According to r2SCAN, Al (space group Fm-3m, cubic) (pulled along [100] under a steady isostatic pressure of 8 GPa, otherwise free to deform, stress and strain zeroed after pressurization) (remark: past the first instability in r2SCAN) has a shortest Al-Al distance (among the unstrained crystal's neighbours, at the highest stress) of 2.61 Å and a longest Al-Al distance (among the unstrained crystal's neighbours, at the highest stress) of 3.21 Å.